Calculated properties

Task: estimate the r²SCAN result for a neutral Ir-on-Al antisite (5-fold site) in LaIr2Al3 [Cmcm] (24-atom cell).
Answer: average outward movement of the atoms coordinating the defect site -0.009 Å and largest atomic shift in the host crystal 0.160 Å

Task: estimate the r²SCAN result for Cd_In in InNiRhZr [F-43m, #216] (1 of 8 replaced).
Answer: substitutional energy 0.61 eV

Q: What does MS1 give for Sn_Si in Pt3Si [Pnma, #62] (1 of 8 replaced)?
A: The density of states N(E) averaged over approximately E_F ± 0.4 eV is 0.322 states/eV per atom.

Q: What does r²SCAN give for Al5Cu2NiRu6 [P4mm, #99]?
A: The cell parameter a is 2.963 Å and the lattice parameter c is 20.57 Å.